DFT results

O8 Sn1 V3 (space group P1); r2SCAN+U; compression modulus: 207 GPa
ordered Sc1.5In1.5NOF10 (space group P1); DFT-r2SCAN; compression modulus: 18 GPa
Mn1 Mo1 (space group Fd-3m); DFT-PBEsol; compression modulus: 234 GPa
As1 Cr1 O4 (space group I4_1md); r2SCAN+U; compression modulus: 223 GPa
GaGeAs2 (space group Cm); DFT-r2SCAN; compression modulus: 47 GPa
Mg1 O2 V1 (space group P4/mmm); r2SCAN+U; compression modulus: 177 GPa
C1 Cl1 K3 S3 (space group R-3c); DFT-r2SCAN; compression modulus: 17 GPa
Ge3 Mn3 Ta1 Ti2 (space group Amm2); DFT-r2SCAN; compression modulus: 132 GPa
Co2 Lu1 Zn4 (space group I4/mmm); DFT-r2SCAN; compression modulus: 119 GPa
Mg2Sn3O8 (space group P63mc); DFT-r2SCAN; compression modulus: 132 GPa
Ag2 O6 Sb1 Ta1 (space group R-3); DFT-r2SCAN; compression modulus: 196 GPa
Be1 Mg1 N4 Si2 (space group I-4); r2SCAN+rVV10; compression modulus: 211 GPa
Nb1 O4 Zr1 (space group P-1); DFT-r2SCAN; compression modulus: 228 GPa
I1 K3 Pt1 (space group P-6m2); r2SCAN+rVV10; compression modulus: 16 GPa
U4Co4GaAl (space group P4/m); DFT-PBEsol; compression modulus: 165 GPa
Os3 Ru6 Sb4 Ti7 (space group R-3m); DFT-r2SCAN; compression modulus: 208 GPa
Pt1 W1 (space group Pmma); DFT-r2SCAN; compression modulus: 322 GPa
B2 Be2 Mn1 Zr1 (space group P-3m1); DFT-r2SCAN; compression modulus: 172 GPa
Be4 P2 S1 (space group P4_2/nmc); r2SCAN+rVV10; compression modulus: 97 GPa
C2 Nb1 V1 (space group R-3m); DFT-r2SCAN; compression modulus: 288 GPa
Co3 Ni1 (space group P6_3/mmc); DFT-PBEsol; compression modulus: 245 GPa
As1 Nb2 Sn2 Zr3 (space group P4/mmm); DFT-r2SCAN; compression modulus: 128 GPa
Fe21 Mg7 N1 O39 Zn2 (space group P1); DFT-r2SCAN; compression modulus: 176 GPa
Al1 O4 Ta1 (space group I4_1/a); DFT-r2SCAN; compression modulus: 257 GPa
S4 Sc2 Zr1 (space group Cmmm); r2SCAN+rVV10; compression modulus: 83 GPa
Ca1 O9 Ti4 (space group P4/n); DFT-r2SCAN; compression modulus: 41 GPa
Al4 B4 Mg1 O16 V3 (space group P2_1/m); r2SCAN+U; compression modulus: 187 GPa
Be4 Mn1 O5 (space group R3m); r2SCAN+U; compression modulus: 189 GPa
Ba1 N1 Ni1 (space group P4_2/mmc); DFT-PBEsol; compression modulus: 99 GPa
Co3 Cr2 H6 (space group C2/m); DFT-r2SCAN; compression modulus: 108 GPa
As1 Cs4 F15 Mn3 (space group P2_1/m); r2SCAN+U; compression modulus: 26 GPa
ordered Sc0.5Al0.5NbN2 (space group P-3m1); DFT-r2SCAN; compression modulus: 291 GPa